Calculations on N on O's site with added H near the interface of amorphous HfO2 on amorphous In2O3 (5.5 Å into the amorphous In2O3 from interface 1) with HISS (remark: one site in one model; shallow levels aren't counted; the passivant doesn't stay bonded at the defect; includes a wider rearrangement of the stack; a more oxidized form may be more stable) yield a stable defect charge from VBM to CBM of amorphous In₂O₃ of 6 e.